clean strained-Si (001) surface (2×1, −3.0% in-plane strain), reaction Sn (second layer) + Si (top layer) → Sn (top layer) + Si (second layer) (direct exchange between the top two layers; the two bonded atoms swap places directly, with no adatom or vacancy to help), 2.22 nm² cell by HSE06-D3(BJ)//r2SCAN+rVV10 (remark: not checked against measurements) => reaction energy -0.84 eV
intermediate in the aqueous oxidation of the Si-Si bond of SiH3-SiH3 (a cluster model of silicon) by H2O2 with F⁻, 3 further explicit waters, etchant at 1 mol/L, its parts already together, multistep oxidation; at this point: adduct by B3LYP-D4/C-PCM => distance between the central Si and the leaving Si 2.359 Å, silicon–oxygen distance in the new bond 2.009 Å, angle subtended at the central atom by the added group and the leaving group 86 °